vacant As site near the boundary between HfO2 and GaAs(110) (distance into GaAs from interface 1 of 7.1 Å, interface 1 being the upper (110) face of GaAs against HfO2, neighbours 4 Ga) was studied in DFT-r2SCAN (remark: one site in one model; the defect moves or rebonds away from this site; the same calculation in HSE06 missed its lab check), where its ε(-1/-3) − E_VBM, GaAs equals 0.70 eV.
a regular As-As bond with added H near the interface of Al2O3 on As-terminated GaAs(001) (interface 1 (Al2O3 on the upper As-terminated GaAs(001) face), 1.0 Å into the GaAs) was studied in DFT-HSE06 (remark: one site in one model; includes a wider rearrangement of the stack; this method missed its lab check), where its ε(+1/-1) − E_VBM, GaAs equals 0.26 eV.